- CaN₆Ti₄ in Cmcm, No. 63: DFT-HSE06 calculated smallest direct band-gap energy E_g,dir 1.55 eV, density 4.54 g/cc, energy above the convex hull of competing phases 12 meV atom⁻¹
- Cd₄Se₅Zn in I4̄, No. 82: DFT-r2SCAN volume 27.5 A^3/atom
- Ti3AlO in Cmcm: DFT-r2SCAN (remark: the magnetic order is undecided) largest atomic magnetic moment 0.27 Bohr magnetons, magnetic polarization J 0.00 T, spin polarization ratio at the Fermi energy (absolute value) 0.00 %, energy advantage of parallel spin alignment over the best alternative arrangement -2 meV per magnetic atom
- nickel orthotellurate (Ni₃TeO₆) in Ia3̄, No. 206, temperature: 300: Boltzmann equation in PET-OMat, on a structure that the potential relaxed and DFT didn't average κ_L at 300 K (MLIP, BTE) 5.40 W/mK, largest eigenvalue of the κ_l tensor at 300 K (MLIP + BTE) 5.40 W/mK, κ_L along the lowest-κ direction at 300 K (MLIP, BTE) 5.40 W/mK, lattice thermal conductivity anisotropy ratio κ_max/κ_min at 300 K (BTE, machine-learned potential) 1.00, directionally averaged lattice thermal conductivity κ_L of the isotopically pure crystal at 300 K from the phonon BTE with an ML potential 5.42 W/mK, average phonon broadening relative to mode frequency at 300 K from the BTE with a machine-learning force field 3.00 %